DFT results

Within HSE06 hybrid DFT, interstitial Mo in cubic Sc2O3 (space group Ia-3) (with the pure elements as reservoirs) (remark: a lower state may be missing; a hybrid suits this metal reservoir poorly; not checked against measurements) is found to have a defect formation energy ΔHD,q (q = +1, EF = EV) of 0.95 eV and a defect formation energy ΔHD,q (q = 0, EF = EV) of 5.27 eV.
Within HSE06 hybrid DFT, rhodium at the hafnium position in ordered Hf0.5Zr0.5O2 (space group Cmmm) (chemical potentials referenced to the elemental phases) (remark: an unsure finite-size correction; a hybrid suits this metal reservoir poorly; not checked against measurements) is found to have a defect formation energy ΔHD,q (q = -5, EF = EV) of 29.23 eV.
Silicon at the aluminum position in magnesium aluminate spinel (space group Fd-3m) (under the most favourable growth conditions for the dopant, Δμ_Si = 0 eV and Δμ_Al = -1.44 eV relative to the elemental phases) was studied in r2SCAN with HSE06 band edges (remark: not checked against measurements), where its defect formation energy ΔHD,q (q = +1, EF = EV) equals -3.77 eV, its defect formation energy ΔHD,q (q = -1, EF = EV) equals 10.20 eV and its energy of defect formation with the Fermi level at the gap centre equals -0.18 eV.
Platinum at the aluminum position in ordered Sc0.125Al0.875N (space group Cm) (ordered alloy, substitution at a 2a site surrounded by 4 nitrogen atoms on average 1.91 Å away, grown to best favour this substitution, with platinum and aluminum chemical potentials of -0.39 and -2.23 eV referenced to the pure elements) was studied in r2SCAN with HSE06 band edges (remark: the host itself is unstable; the chemical potentials are unsure; not checked against measurements), where its defect formation energy ΔHD,q (q = +2, EF = EV) equals 2.33 eV, its defect formation energy ΔHD,q (q = +1, EF = EV) equals 3.40 eV, its defect formation energy ΔHD,q (q = 0, EF = EV) equals 5.32 eV, its defect formation energy ΔHD,q (q = -1, EF = EV) equals 8.16 eV, its defect formation energy ΔHD,q (q = -2, EF = EV) equals 11.55 eV and its energy of defect formation with the Fermi level at the gap centre equals 5.32 eV.
Interstitial N in InAl3P4 (space group P-43m) (an ordered alloy, in the growth that favours it most, with chemical potentials relative to the elements of -1.76 eV for N) was studied in r2SCAN with HSE06 band edges (remark: a lower state may be missing; not checked against measurements), where its defect formation energy ΔHD,q (q = +2, EF = EV) equals 2.76 eV, its defect formation energy ΔHD,q (q = +1, EF = EV) equals 2.90 eV, its defect formation energy ΔHD,q (q = 0, EF = EV) equals 3.51 eV, its defect formation energy ΔHD,q (q = -1, EF = EV) equals 4.91 eV, its defect formation energy ΔHD,q (q = -2, EF = EV) equals 8.19 eV and its defect formation energy ΔHD,q (q = -3, EF = EV) equals 10.10 eV.
Within HSE06 hybrid DFT, strontium at the gallium position in indium gallium zinc oxide (space group R3m) (chemical potentials referenced to the elemental phases) (remark: not checked against measurements) is found to have a defect formation energy ΔHD,q (q = +1, EF = EV) of 1.66 eV.
Within r2SCAN+rVV10 with HSE06 band edges, an interstitial iron atom in zinc-blende gallium antimonide (at the chemical-potential limit giving the lowest formation energy, Δμ(Fe) = -0.05 eV (elemental reference)) (remark: an unsure finite-size correction; a lower state may be missing; not checked against measurements) is found to have a defect formation energy ΔHD,q (q = +2, EF = EV) of 2.15 eV, a defect formation energy ΔHD,q (q = +1, EF = EV) of 1.83 eV, a defect formation energy ΔHD,q (q = 0, EF = EV) of 2.54 eV, a defect formation energy ΔHD,q (q = -1, EF = EV) of 3.87 eV, a defect formation energy ΔHD,q (q = -2, EF = EV) of 5.21 eV and an energy of defect formation with the Fermi level at the gap centre of 2.27 eV.
Phosphorus at the oxygen position in YAG garnet (under the most favourable growth conditions for the dopant, Δμ_P = -0.05 eV and Δμ_O = -4.25 eV relative to the elemental phases) was studied in r2SCAN with HSE06 band edges (remark: an unsure finite-size correction; not checked against measurements), where its defect formation energy ΔHD,q (q = +7, EF = EV) equals -11.85 eV.
La on Zn's site in MgZn7Se8 (space group F-43m) (an ordered alloy, on the 4b site with 4 Se neighbours at a mean 2.47 Å, in the growth that favours it most, with chemical potentials relative to the elements of -3.31 eV for La and -0.01 eV for Zn) was studied in r2SCAN with HSE06 band edges + a hydrogenic model with r2SCAN's band mass (remark: not converged with the cell's size; not checked against measurements), where its defect formation energy ΔHD,q (q = 0, EF = EV) equals 2.64 eV.
An interstitial potassium atom in zinc-blende indium antimonide (at the chemical-potential limit giving the lowest formation energy, Δμ(K) = -1.1 eV (elemental reference)) was studied in r2SCAN+rVV10 with HSE06 band edges + a hydrogenic model with r2SCAN's band mass (remark: an unsure finite-size correction; a lower state may be missing; not checked against measurements), where its defect formation energy ΔHD,q (q = 0, EF = EV) equals 1.11 eV.
As on O's site in Pb2ZrTiO6 (space group R3m) (on the 9b site with 1 Zr + 1 Ti + 1 Pb neighbours at a mean 2.19 Å, with the pure elements as reservoirs) was studied in HSE06 hybrid DFT (remark: an unsure finite-size correction; not checked against measurements), where its defect formation energy ΔHD,q (q = +7, EF = EV) equals -6.71 eV.
An interstitial gold atom in zircon-type hafnium silicate (at the chemical-potential limit giving the lowest formation energy, Δμ(Au) = 0 eV (elemental reference)) was studied in r2SCAN with HSE06 band edges (remark: a lower state may be missing; not checked against measurements), where its defect formation energy ΔHD,q (q = +2, EF = EV) equals 1.85 eV, its defect formation energy ΔHD,q (q = +1, EF = EV) equals 3.54 eV, its defect formation energy ΔHD,q (q = 0, EF = EV) equals 8.24 eV, its defect formation energy ΔHD,q (q = -1, EF = EV) equals 12.26 eV and its energy of defect formation with the Fermi level at the gap centre equals 7.16 eV.
An interstitial cobalt atom in 3R-indium monoselenide (at the chemical-potential limit giving the lowest formation energy, Δμ(Co) = 0 eV (elemental reference)) was studied in r2SCAN+rVV10 with HSE06 band edges (remark: a lower state may be missing; not checked against measurements), where its defect formation energy ΔHD,q (q = +2, EF = EV) equals 0.89 eV, its defect formation energy ΔHD,q (q = +1, EF = EV) equals 0.91 eV, its defect formation energy ΔHD,q (q = 0, EF = EV) equals 1.78 eV, its defect formation energy ΔHD,q (q = -1, EF = EV) equals 3.02 eV and its energy of defect formation with the Fermi level at the gap centre equals 1.49 eV.
Rhodium at the aluminum position in ordered Ga0.75Al0.25P (space group P-43m) (alloy with ordered site occupancies, growth conditions best suited to forming the defect, μ_Rh − μ_Rh(elemental) = -1.3 eV, μ_Al − μ_Al(elemental) = -1.03 eV) was studied in r2SCAN with HSE06 band edges (remark: not checked against measurements), where its defect formation energy ΔHD,q (q = +2, EF = EV) equals 1.47 eV, its defect formation energy ΔHD,q (q = -1, EF = EV) equals 3.63 eV, its defect formation energy ΔHD,q (q = -2, EF = EV) equals 5.66 eV, its defect formation energy ΔHD,q (q = -3, EF = EV) equals 8.15 eV and its energy of defect formation with the Fermi level at the gap centre equals 2.49 eV.
Within r2SCAN with HSE06 band edges, niobium at the lead position in orthorhombic perovskite lead zirconate (space group Pbam) (4h lattice site, 8-fold coordinated by oxygen, mean distance 2.73 Å, best-case growth for forming this defect, niobium chemical potential at -4.46 eV and lead at 0 eV with respect to their elemental values) (remark: an unsure finite-size correction; not checked against measurements) is found to have a defect formation energy ΔHD,q (q = -5, EF = EV) of 22.87 eV.
Selenium at the arsenic position in ordered In0.25Al0.75As (space group P-43m) (alloy with ordered site occupancies, growth conditions best suited to forming the defect, μ_Se − μ_Se(elemental) = -1.18 eV, μ_As − μ_As(elemental) = -0.5 eV) was studied in r2SCAN with HSE06 band edges (remark: not checked against measurements), where its defect formation energy ΔHD,q (q = +1, EF = EV) equals -0.67 eV, its defect formation energy ΔHD,q (q = -1, EF = EV) equals 3.67 eV and its energy of defect formation with the Fermi level at the gap centre equals 0.41 eV.
Within HSE06 hybrid DFT, an interstitial phosphorus atom in sinoite (disilicon dinitride oxide) (chemical potentials referenced to the elemental phases) (remark: a lower state may be missing; not checked against measurements) is found to have a defect formation energy ΔHD,q (q = +3, EF = EV) of 0.03 eV.
Cerium at the gallium position in ordered Ga0.25Al0.75P (space group P-43m) (alloy with ordered site occupancies, growth conditions best suited to forming the defect, μ_Ce − μ_Ce(elemental) = -2.51 eV, μ_Ga − μ_Ga(elemental) = 0 eV) was studied in r2SCAN with HSE06 band edges (remark: not converged with the cell's size; not checked against measurements), where its defect formation energy ΔHD,q (q = +1, EF = EV) equals 2.17 eV, its defect formation energy ΔHD,q (q = 0, EF = EV) equals 2.74 eV, its defect formation energy ΔHD,q (q = -1, EF = EV) equals 5.40 eV and its energy of defect formation with the Fermi level at the gap centre equals 2.74 eV.
Calcium at the aluminum position in ordered AlSb0.5As0.5 (space group P-4m2) (atomically ordered alloy, each species in equilibrium with its pure elemental phase) was studied in HSE06 hybrid DFT (remark: not converged with the cell's size; a lower state may be missing; not checked against measurements), where its defect formation energy ΔHD,q (q = 0, EF = EV) equals 0.61 eV.
Within r2SCAN+rVV10 with HSE06 band edges, an interstitial palladium atom in 2H-molybdenum diselenide (at the chemical-potential limit giving the lowest formation energy, Δμ(Pd) = -0.02 eV (elemental reference)) (remark: a lower state may be missing; the defect may not keep this charge in a larger cell; not checked against measurements) is found to have a defect formation energy ΔHD,q (q = +2, EF = EV) of 1.78 eV and a defect formation energy ΔHD,q (q = +1, EF = EV) of 1.49 eV.
Within r2SCAN+rVV10 with HSE06 band edges, nickel at the magnesium position in ordered Mg0.75Cd0.25Te (space group P-43m) (alloy with ordered site occupancies, growth conditions best suited to forming the defect, μ_Ni − μ_Ni(elemental) = -0.01 eV, μ_Mg − μ_Mg(elemental) = -1.65 eV) (remark: not checked against measurements) is found to have a defect formation energy ΔHD,q (q = +2, EF = EV) of 0.95 eV, a defect formation energy ΔHD,q (q = +1, EF = EV) of 0.55 eV, a defect formation energy ΔHD,q (q = 0, EF = EV) of 0.94 eV, a defect formation energy ΔHD,q (q = -1, EF = EV) of 2.78 eV, a defect formation energy ΔHD,q (q = -2, EF = EV) of 5.93 eV and an energy of defect formation with the Fermi level at the gap centre of 0.94 eV.
An interstitial platinum atom in ordered In0.5Al0.5P (space group P-4m2) (at the chemical-potential limit giving the lowest formation energy, Δμ(Pt) = -1.34 eV (elemental reference)) was studied in r2SCAN with HSE06 band edges (remark: a lower state may be missing; the defect may not keep this charge in a larger cell; an unsure finite-size correction; not checked against measurements), where its defect formation energy ΔHD,q (q = +3, EF = EV) equals 2.70 eV.
An interstitial potassium atom in rhombohedral bismuth selenide (at the chemical-potential limit giving the lowest formation energy, Δμ(K) = -2.29 eV (elemental reference)) was studied in r2SCAN+rVV10 with HSE06 band edges (remark: a lower state may be missing; not converged with the cell's size; not checked against measurements), where its defect formation energy ΔHD,q (q = +1, EF = EV) equals 0.68 eV and its energy of defect formation with the Fermi level at the gap centre equals 1.08 eV.
Within r2SCAN with HSE06 band edges, Ce on Ga's site in CuAu-ordered GaAlAs2 (space group P-4m2) (an ordered alloy, in the growth that favours it most, with chemical potentials relative to the elements of -3.54 eV for Ce and -0.9 eV for Ga) (remark: not checked against measurements) is found to have a defect formation energy ΔHD,q (q = +1, EF = EV) of 2.50 eV, a defect formation energy ΔHD,q (q = 0, EF = EV) of 2.64 eV, a defect formation energy ΔHD,q (q = -2, EF = EV) of 7.05 eV and an energy of defect formation with the Fermi level at the gap centre of 2.64 eV.